Q: What does LDA give for a (010) slab of monoclinic Ge2STe [#8] (8.0 Å film)?
A: The electron affinity is 4.22 eV.

Task: estimate the vdW-DF-cx result for a (11-20) slab of CuPt-ordered InGaSb2 [#160] (8.9 Å film).
Answer: electron affinity 3.79 eV